Simulation summary

Mg3Al2Si3O12 (Ia-3d), on the r2SCAN structure by CAM-B3LYP → calculated energy gap 10.46 eV; vs experimental value: band gap 8.7 eV (pyrope, 300 K, normal-incidence specular reflectance)
NdPO4 (P21/c) by r²SCAN+D3 → ε∞ 3.32